{"formula": "α-Al(100) with a tetragonal LaOF(001) overlayer", "xc": "r2SCAN+rVV10", "remark": "this method missed its lab check", "out-of-plane static dielectric constant of the film material (bulk value)": 10.7, "bulk ε_∞ of the film material along the surface normal": 3.15}
{"formula": "C2/m Al2O3(100) on P63/mmc Ru(10-10)", "xc": "r2SCAN+rVV10", "remark": "this method missed its lab check", "out-of-plane static dielectric constant of the film material (bulk value)": 8.03, "bulk ε_∞ of the film material along the surface normal": 3.01}